{"formula": "cubic ZnS", "case": "antisite S on the Zn sublattice (S(Zn)), net spin 0 μB at charge +2 and 1 μB at charge +1", "xc": "r²SCAN", "remark": "the spin is unsure; one charge would lose its carrier to a band; such values missed their lab check", "relaxation energy (charge +2, from the geometry of charge +1) [eV]": 0.25, "Huang Rhys factor (charge +2, from the geometry of charge +1)": 9.7, "effective phonon energy (charge +2, along the +2/+1 configuration coordinate) [meV]": 21, "relaxation energy (charge +1, from the geometry of charge +2) [eV]": 0.40, "Huang Rhys factor (charge +1, from the geometry of charge +2)": 16, "effective phonon energy (charge +1, along the +2/+1 configuration coordinate) [meV]": 22}